CuNbO3 (R-3) | PBE (remark: doubtful: it includes the strain energy of another functional's geometry) | energy difference ΔE with respect to the R-3c phase 9.65 meV per atom
Sc2O3 (P-3m1) | rigid-ion Morse (force field) | energy difference ΔE with respect to the R-3c phase 259.3 meV per atom
lanthanum aluminate (#140) | LDA (remark: doubtful: it includes the strain energy of another functional's geometry) | energy difference ΔE with respect to the R-3c phase -0.19 meV per atom
NaMoO3 (#167), R3c before relaxation | PBEsol (remark: doubtful) | energy difference ΔE with respect to the R-3c phase 0.02 meV per atom